SrPdNiSb2 (strontium palladium nickel antimonide) (space group #129) by DFT-r2SCAN → lattice constant a 4.554 Å, lattice constant c 10.72 Å
MnCo10Ni (space group Pmm2) by DFT-PBEsol (remark: doubtful) → lattice constant a 2.451 Å, lattice constant b 11.84 Å, lattice constant c 4.256 Å, density 9.450 g/cm³, mean distance to the nearest neighbour 2.422 Å, mean distance from Mn to its 12 nearest neighbours 2.435 Å
In3GaAl3N7 (indium gallium aluminum nitride) (space group #8), Y dopant on an In site (Y_In) (site 1 of 3), substitution level 1/6 by DFT-r2SCAN → lattice constant a 14.54 Å, lattice constant b 3.280 Å, lattice constant c 8.032 Å, mean distance from the doped site to its 4 nearest neighbours 2.213 Å, change in volume per atom 1.123 %
Na2NbVS4 (space group P-6m2) by DFT-r2SCAN → lattice constant a 3.363 Å, lattice constant c 14.03 Å
Mg-Rh-Zn compound Mg2Rh9Zn (space group #123), Ru dopant on a Rh site (Ru_Rh) (site 1 of 4), substitution level 1/36 by DFT-r2SCAN → lattice constant a 3.829 Å, lattice constant c 11.47 Å, mean distance from the doped site to its 12 nearest neighbours 2.679 Å, change in volume per atom 0.020 %
Sc6SbSe5 (space group C2/m) by DFT-r2SCAN → lattice constant a 6.793 Å, lattice constant b 11.76 Å, lattice constant c 6.788 Å, density 5.109 g/cm³, mean distance to the nearest neighbour 2.729 Å, mean distance from Sb to its 6 nearest neighbours 2.859 Å
ilmenite-type MgSiO3, Te dopant on a Si site (Te_Si), substitution level 1/8 by DFT-r2SCAN → lattice constant a 4.845 Å, lattice constant c 13.56 Å, mean distance from the doped site to its 6 nearest neighbours 2.105 Å, change in volume per atom 4.910 %
tetragonal SrHfO3, vanadium dopant on a Sr site, substitution level 1/8 by DFT-r2SCAN → lattice constant a 5.717 Å, lattice constant c 8.207 Å, change in volume per atom -1.926 %
Cu2ZnSnS4 (copper zinc tin sulfide) (space group #82), I dopant on a S site (I_S), doped with 12.5% iodine by DFT-r2SCAN → lattice constant a 5.519 Å, lattice constant c 11.07 Å, mean distance from the doped site to its 4 nearest neighbours 2.835 Å, change in volume per atom 6.265 %
In3Te4 (space group R-3m), Au substituting for In (site 2 of 2), 1 in 12 by r2SCAN+D3(BJ) → lattice constant a 4.260 Å, lattice constant c 40.63 Å, mean distance from the doped site to its 6 nearest neighbours 2.903 Å, change in volume per atom -1.692 %
alpha′-Ga2S3 (space group #9), Hg dopant on a Ga site (Hg_Ga) (site 1 of 2), substitution level 1/16 by DFT-r2SCAN → lattice constant a 11.33 Å, lattice constant b 6.452 Å, lattice constant c 7.061 Å, mean distance from the doped site to its 4 nearest neighbours 2.531 Å, change in volume per atom 0.958 %
CuAu-ordered CuInS2 (space group #115), As dopant on an In site (As_In), substitution level 1/8 by DFT-r2SCAN → lattice constant a 3.926 Å, lattice constant c 5.505 Å, mean distance from the doped site to its 4 nearest neighbours 2.508 Å, change in volume per atom -0.035 %
Ag3Sn, (100) film, about 9 Å thick ({11-20} on the underlying hexagonal axes) by DFT-PBEsol → lattice constant a 5.019 Å, lattice constant b 9.305 Å, mean distance to the nearest neighbour 2.796 Å, height between the outermost atoms 7.990 Å
BaLaAlS4 (space group P21/m), Sn substituting for Al, 1 in 4 by DFT-r2SCAN → lattice constant a 6.824 Å, lattice constant b 6.774 Å, lattice constant c 8.575 Å, mean distance from the doped site to its 4 nearest neighbours 2.487 Å, change in volume per atom 2.550 %
Mo3B2 (space group P4/mbm), Gd substituting for Mo (12-fold site), 1 in 18 by DFT-PBEsol → lattice constant a 6.030 Å, lattice constant c 3.149 Å, mean distance from the doped site to its 12 nearest neighbours 2.690 Å, change in volume per atom 2.292 %
Ta4CoP (tantalum cobalt phosphide) (space group #97), C dopant on a P site (C_P), substitution level 1/4 by DFT-r2SCAN → lattice constant a 6.053 Å, lattice constant c 4.934 Å, mean distance from the doped site to its 10 nearest neighbours 2.502 Å, change in volume per atom -1.820 %